1. CrF₂ (P2₁/c, No. 14), under uniaxial strain of +0.75% in the [100] direction: PBEsol (remark: doubtful) hole effective mass (harmonic mean over directions) 5.896 m0
2. ZnMg₅O₆ (P31m, No. 157), biaxially strained by +3% in the (101̄0) plane, cell otherwise fixed: r2SCAN (remark: doubtful) hole effective mass (harmonic mean over directions) 1.339 m0
3. YB₃O₆ (Ibam, No. 72), (100) in-plane biaxial strain of -2.4%: PBEsol hole effective mass (harmonic mean over directions) 2.916 m0, strain energy per atom 15.18 meV atom⁻¹, average in-plane stress (tensile positive) -10.88 GPa
4. CuSn2SbCl8 (P4mm): PBE hole effective mass (harmonic mean over directions) 1.111 m0
5. Sn₃S₂Se₄, free-standing 2D crystal, strained -0.8% along both in-plane axes: optB88-vdW hole effective mass (harmonic mean over directions) 0.449 m0, strain energy per atom 1.369 meV atom⁻¹, mean in-plane stress (σ_xx + σ_yy)/2 (negative in compression) -0.650 N/m
6. Ti₂SrBaO₆ (P4/mmm, No. 123): PBE (remark: doubtful) hole effective mass (harmonic mean over directions) 1.171 m0
7. WTiO₅ (Pm, No. 6), at 2.5 GPa: PBEsol hole effective mass (harmonic mean over directions) 1.883 m0
8. CaGa2Si2O8 (P-3c1): vdW-DF-cx hole effective mass (harmonic mean over directions) 2.734 m0
9. Ta₂O₅ (Cmmm, No. 65): LDA hole effective mass (harmonic mean over directions) 2.086 m0
10. CaCH₂O₃Cl (C2/m, No. 12), (001) in-plane biaxial strain of -1%: r2SCAN (remark: doubtful) hole effective mass (harmonic mean over directions) 2.743 m0
11. Mg5ZnS5Se (P2): LDA hole effective mass (harmonic mean over directions) 0.524 m0
12. AlGaInAs₃ (Cm, No. 8), under uniaxial strain of +1% in the [001] direction: PBEsol+D3 hole effective mass (harmonic mean over directions) 0.106 m0
13. TaAlO₄ (Cmc2₁, No. 36), at 5 GPa: PBE (remark: doubtful) hole effective mass (harmonic mean over directions) 1.168 m0
14. BiSbTe₃, free-standing 2D crystal: WC hole effective mass (harmonic mean over directions) 0.572 m0
15. SnSi₂CO₈ (C2, No. 5): r2SCAN (remark: doubtful) hole effective mass (harmonic mean over directions) 3.377 m0
16. MgPb₂S₂Se (P3̄m1, No. 164): RPBE hole effective mass (harmonic mean over directions) 0.251 m0
17. rutile TiO2 (P42/mnm), -0.8% uniaxial strain along [001]: r2SCAN hole effective mass (harmonic mean over directions) 2.906 m0, strain energy per atom 0.853 meV atom⁻¹, uniaxial stress (tension positive) -3.318 GPa [experiment: unstrained TiO2 (anatase, I41/amd): hole mass 0.8 m_e]
18. Lu2GaScO6 (P-6m2): vdW-DF2 hole effective mass (harmonic mean over directions) 1.429 m0
19. Sn₂ZnGeO₄ (Cm, No. 8), at 8 GPa: SCAN (remark: doubtful) hole effective mass (harmonic mean over directions) 1.713 m0
20. high quartz (SiO₂), biaxially strained by +2.4% in the (0001) plane, cell otherwise fixed: r2SCAN (remark: doubtful) hole effective mass (harmonic mean over directions) 2.559 m0
21. Bi₂AuAgK₄ (C2/m, No. 12), biaxially strained by +1% in the (100) plane, cell otherwise fixed: PBE+D3(BJ) hole effective mass (harmonic mean over directions) 1.294 m0, strain energy per atom 0.823 meV atom⁻¹, average in-plane stress (tensile positive) 0.377 GPa
22. α-Bi2SeO5 (Aem2), +1% uniaxial strain along [001]: optB88-vdW hole effective mass (harmonic mean over directions) 1.654 m0
23. GeTiO₄ (Cmmm, No. 65): r2SCAN hole effective mass (harmonic mean over directions) 1.658 m0, arithmetic mean of the Voigt and Reuss shear moduli 133.6 GPa, Hill Young's modulus E_H 338.3 GPa, Poisson's ratio from the Hill-averaged bulk and shear moduli 0.266, isotropic aggregate V_P 9.008 km/s
24. NbTaLi₂O₆ (C2, No. 5): rSCAN (remark: doubtful) hole effective mass (harmonic mean over directions) 1.465 m0
25. Al2PAs (R3m): revPBE hole effective mass (harmonic mean over directions) 0.288 m0
26. Ge₂ZrTiO₆ (Pmm2, No. 25): mBJ (remark: doubtful) hole effective mass (harmonic mean over directions) 0.778 m0
27. Sn2SbVO6 (Amm2), on the lattice of Sn2SbNbO6: rev-vdW-DF2 (remark: doubtful) hole effective mass (harmonic mean over directions) 1.665 m0
28. MgZnSSe (Pmm2), +2% uniaxial strain along [001]: GLLB-SC hole effective mass (harmonic mean over directions) 0.504 m0
29. Ba2SnTiO6 (Fm-3m): PBEsol (remark: doubtful) hole effective mass (harmonic mean over directions) 1.042 m0
30. hexagonal CdCsBr₃, under uniaxial strain of +1% in the [0001] direction: PBE+D3(BJ) (remark: doubtful) hole effective mass (harmonic mean over directions) 0.986 m0
31. ordered Sc₀.₇₅Al₀.₂₅N (R3̄m, No. 166), under uniaxial strain of -1% in the [112̄0] direction: LAK hole effective mass (harmonic mean over directions) 0.432 m0
32. Hf₃Si₃N₈ (P6̄, No. 174): LDA hole effective mass (harmonic mean over directions) 1.760 m0